First-principles data

Cu7Ge in Fm-3m, cubic, substitutional Sn impurity at the Ge site (Sn_{Ge}), on 1 of 4 sublattice sites by DFT (PBEsol) (remark: doubtful) → density of states within about 0.4 eV of the Fermi level 0.307 states/eV per atom
CaGe2O5 in Pbam, orthorhombic, substitutional H impurity at the O site (H_{O}) (site 1 of 4), on 1 of 20 sublattice sites by r2SCAN0 → theoretical widest gap near the Fermi level 3.189 eV, theoretical gap between filled and empty levels 2.481 eV, net spin moment of the cell 1 μB, largest spin moment on one atom 0.300 μB
ScGa in Cmcm, (100) surface, 7.9 Å film by r2SCAN meta-GGA → surface energy 1.63 J/m2
Mg2Tl in P-62m, hexagonal, (10-10) surface plane, 7.0 Å thick layer by HSEsol (remark: doubtful) → density of states within about 0.2 eV of the Fermi level 0.219 states/eV per atom
ZrSe2 in P6_3mc, hexagonal, two-dimensional structure, 1L by r2SCAN+D3(BJ) → cleavage energy 0.32 J/m2
Sr2CaBN3 in P4/mmm, tetragonal, (110) surface plane, 13.0 Å thick layer by DFT-LDA → ionization potential 2.93 eV
Sc4P3Se in Pm-3m, cubic by MS1 → density of states within about 0.4 eV of the Fermi level 0.222 states/eV per atom
ordered In0.25Ga0.75Se, neutral In vacancy (V_{In}) in a sheet, supercell of 32 atoms by HISS → theoretical widest gap near the Fermi level 1.863 eV, net spin moment of the cell 1 μB, largest spin moment on one atom 0.277 μB
KLiHgF6 in P312, trigonal, (11-20) surface plane, 5.4 Å thick layer by HSE06 hybrid DFT (remark: doubtful: it includes the strain energy of another functional's geometry) → surface energy 0.02 J/m2
Cs2Ni3S4 in P63/mmc, Br substituting for S (site 1 of 2), 1 in 16 by HSE06 hybrid DFT (remark: doubtful: it includes the strain energy of another functional's geometry) → substitution energy 1.02 eV
Li2SrAsH in Cmcm, orthorhombic, (100) surface plane, 4.2 Å thick layer by PET-OMat-S (machine-learned potential) → surface energy 0.58 J/m2
Sr2IrCoSi2 in P-4m2 by DFT (PBEsol) → density of states within about 0.4 eV of the Fermi level 0.540 states/eV per atom
ordered Mg0.5Zn0.5Se0.75Te0.25 in Cm, monoclinic, (010) surface plane, 6.3 Å thick layer by HSE06 hybrid DFT → electron affinity 3.15 eV
InCoSb in F-43m, neutral In-on-Co antisite, 24-atom cell, from the pure elements by PET-OMat-S (machine-learned potential) → formation energy 1.59 eV
MoRu2, film with its surfaces parallel to the (0001) planes, thickness ≈ 13 Å, Co substituted for the outermost Ru by r2SCAN meta-GGA → density of states within about 0.2 eV of the Fermi level 0.827 states/eV per atom, spin polarisation near the Fermi level -30.43 %, largest spin moment on one atom 1.786 μB
ordered In0.5Al0.5Sb in R3m, rhombohedral by r2SCAN+rVV10 (remark: doubtful: it includes the strain energy of another functional's geometry) → formation energy -0.20 eV/atom